Compound	Space group	Case	Method	Remark	Result
BiMnO(AsO4)	P-1	(100) face, BiO-terminated, with O beneath	r²SCAN+U	-	moment within spheres of topmost atoms (Mn) 4.14 μB
(10-2) K2Na2IrO4 surface	P2_1/c	K-terminated, with Na beneath	DFT-r2SCAN	-	moment within spheres of topmost atoms (Ir) 1.19 μB
(100) BaCr(PO4)2 surface	C2/m	O-terminated, with O beneath	DFT-r2SCAN	-	moment within spheres of topmost atoms (Cr) 1.75 μB
(100) Ba3CrO5 surface	I4/mcm	Ba-terminated, with 2 O beneath	r²SCAN+U	The ionisation energy lies outside the usual range, so it may be wrong	moment within spheres of topmost atoms (Cr) 1.51 μB
(0001) HfMn2 surface	P6_3/mmc	terminated by half a layer of Mn, with Hf beneath	DFT-r2SCAN	-	moment within spheres of topmost atoms (Mn) 3.94 μB
(100) Mn2GeO4 surface	Pnma	Mn-terminated, with 2 O beneath	r²SCAN+U	-	moment within spheres of topmost atoms (Mn) 3.86 μB
(001) α-Co2Si surface	-	Co-terminated, with Si beneath	DFT-r2SCAN	-	moment within spheres of topmost atoms (Co) 1.60 μB
(100) MnAu surface	P4/mmm	terminated by half a layer of Au, with Mn beneath	DFT-r2SCAN	-	moment within spheres of topmost atoms (Mn) 4.27 μB
BaW2O6	C2/m	(001) surface, ending in half a plane of Ba over 3 O	r²SCAN+U	-	moment within spheres of topmost atoms (W) 0.43 μB
(010) Cr4AlB6 MAB phase surface	-	terminated by half a layer of Al, with Cr beneath	DFT-r2SCAN	-	moment within spheres of topmost atoms (Cr) 1.23 μB
Mn2FeGe	F-43m	(110) surface, ending in Mn2FeGe over Mn2FeGe	DFT-r2SCAN	-	moment within spheres of topmost atoms (Mn) 3.72 μB; moment within spheres of topmost atoms (Fe) 2.77 μB
KNaFeSi4O10	P-1	(010) surface, ending in O (out of 3 O) over Si, 2 O (out of 3 O) and KO2	r²SCAN+U	-	moment within spheres of topmost atoms (Fe) 3.32 μB
(001) CoMoTeO6 surface	P2_12_12	terminated by 2 O, with Mo beneath	r²SCAN+U+rVV10	-	moment within spheres of topmost atoms (Co) 2.61 μB
Ti5CuSb2	I4/mcm	(101) surface, ending in Ti over Sb	DFT-r2SCAN	-	moment within spheres of topmost atoms (Ti) 0.90 μB
(110) lacunar spinel AlV4S8 surface	F-43m	S-terminated, with S and V beneath	DFT-r2SCAN	-	moment within spheres of topmost atoms (V) 0.39 μB
Li2CuO2	C2/m	(001) surface, ending in Li over O	DFT-r2SCAN	-	moment within spheres of topmost atoms (Cu) 0.62 μB